DFT results

amorphous SiO2 with 4.1 OH per nm², O atom (in C2H8NOSi; bonded to H and Si; accepting an H bond from O, donating an H bond to O) of the adsorbed product of the step O-SiH(NMe2)2* + H2O → O-SiH(NMe2)(OH)* + HNMe2 (earlier: SiH(NMe2)3 binds at O-H and loses NMe2 as HNMe2), coverage 0.69 per nm² | r2SCAN ΔSCF on r2SCAN+rVV10 geometries (remark: its lab check passed, but had no case like this; one small patch, and a learned potential made the glass; the surface is metastable, as it has a lower form; the product may have lower forms) | E_B(O 1s) (adsorbate-free surface E_vac = 0, calibrated to one experimental line) 538.06 eV | O 1s chemical shift referenced to the substrate's own O 1s line -0.14 eV | initial-state component of the O 1s binding energy shift with respect to the substrate line -0.43 eV | final-state component of the O 1s CLS (referenced to the substrate line) 0.29 eV